{"formula": "hafnium tungsten silicide (HfWSi)", "sg": "Pnma", "case": "Ga_{W} center, site fraction 1/8", "xc": "r2SCAN meta-GGA", "unit-cell edge length a [Å]": 6.839, "b [Å]": 3.556, "lattice parameter c [Å]": 8.117, "avg. dopant–NN distance (6 neighbors) [Å]": 2.647, "relative variation of the volume per atom [%]": 0.066}
{"formula": "NdP (neodymium phosphide)", "sg": "Fm3̄m", "case": "Ca_{Nd} center, site fraction 1/16", "xc": "GGA-PBEsol", "unit-cell edge length a [Å]": 5.763, "avg. dopant–NN distance (6 neighbors) [Å]": 2.937, "relative variation of the volume per atom [%]": -0.601}